PET-OMAD-S (machine-learned potential) run on rhombohedral MgHg₂ZnTe₄ [R3m, #160] finished: stiffness matrix element C44 = 8.76 GPa, ν_H = 0.376, longitudinal acoustic velocity (polycrystalline average) = 2.960 km s⁻¹, v_t (polycrystal) = 1.322 km s⁻¹, elastic Debye temperature θ_D = 139.0 K
MACE-MPA-0 (machine-learned potential) run on tetragonal Y₆Pb₃O₂ [I4/mmm, #139] finished: stiffness matrix element C44 = 20.82 GPa, ν_H = 0.288, longitudinal acoustic velocity (polycrystalline average) = 3.566 km s⁻¹, v_t (polycrystal) = 1.946 km s⁻¹, elastic Debye temperature θ_D = 220.4 K
MACE-MPA-0 (machine-learned potential) run on tetragonal FePtSi₂ [P4/mmm, #123] finished: stiffness matrix element C44 = 7.45 GPa, ν_H = 0.464, longitudinal acoustic velocity (polycrystalline average) = 5.072 km s⁻¹, v_t (polycrystal) = 1.322 km s⁻¹, elastic Debye temperature θ_D = 191.4 K
PBEsol run on rhombohedral Al₂SeS [R3m, #160] finished: stiffness matrix element C44 = 8.60 GPa, ν_H = 0.228, longitudinal acoustic velocity (polycrystalline average) = 3.926 km s⁻¹, v_t (polycrystal) = 2.331 km s⁻¹, elastic Debye temperature θ_D = 287.1 K
PBEsol run on trigonal Cs₃YNb₂O₈ [P3̄m1, #164] finished: stiffness matrix element C44 = 12.37 GPa, largest normal-mode wavenumber at the simulation cell's Brillouin-zone center = 867.4 cm-1, ν_H = 0.291, longitudinal acoustic velocity (polycrystalline average) = 3.891 km s⁻¹, v_t (polycrystal) = 2.111 km s⁻¹, elastic Debye temperature θ_D = 258.2 K
PET-OMAD-S (machine-learned potential) run on GeSi7 [R3] finished: stiffness matrix element C44 = 43.55 GPa, ν_H = 0.284, empirical Vickers hardness estimate = 6.175 GPa, longitudinal acoustic velocity (polycrystalline average) = 6.658 km s⁻¹, v_t (polycrystal) = 3.655 km s⁻¹, elastic Debye temperature θ_D = 460.7 K
SevenNet-0 (machine-learned potential) run on rhombohedral LaNiPtGa [R3m, #160] finished: stiffness matrix element C44 = 21.01 GPa, ν_H = 0.378, longitudinal acoustic velocity (polycrystalline average) = 3.744 km s⁻¹, v_t (polycrystal) = 1.658 km s⁻¹, elastic Debye temperature θ_D = 205.1 K
PET-MAD-S 1.6 (machine-learned potential) run on tetragonal Sr₂NaLaIr [P4/mmm, #123] finished: stiffness matrix element C44 = 13.97 GPa, ν_H = 0.294, longitudinal acoustic velocity (polycrystalline average) = 3.404 km s⁻¹, v_t (polycrystal) = 1.838 km s⁻¹, elastic Debye temperature θ_D = 179.4 K
EAM (force field) run on tetragonal NiAg₄Cu₂ [I4/mmm, #139] finished: stiffness matrix element C44 = 54.04 GPa, ν_H = 0.389, longitudinal acoustic velocity (polycrystalline average) = 4.031 km s⁻¹, v_t (polycrystal) = 1.717 km s⁻¹, elastic Debye temperature θ_D = 227.2 K
PBEsol run on rhombohedral BaGa₂As₂ [R3̄m, #166] finished: stiffness matrix element C44 = 40.86 GPa, ν_H = 0.230, longitudinal acoustic velocity (polycrystalline average) = 4.240 km s⁻¹, v_t (polycrystal) = 2.512 km s⁻¹, elastic Debye temperature θ_D = 281.6 K
PET-OMat-S (machine-learned potential) run on rhombohedral La₂Rh₃Al [R3̄m, #166] finished: stiffness matrix element C44 = 21.97 GPa, ν_H = 0.333, longitudinal acoustic velocity (polycrystalline average) = 4.315 km s⁻¹, v_t (polycrystal) = 2.162 km s⁻¹, elastic Debye temperature θ_D = 268.5 K
PET-OMAD-S (machine-learned potential) run on TaAl [P63/mmc] finished: stiffness matrix element C44 = 106.9 GPa, ν_H = 0.276, longitudinal acoustic velocity (polycrystalline average) = 5.080 km s⁻¹, v_t (polycrystal) = 2.825 km s⁻¹, elastic Debye temperature θ_D = 366.2 K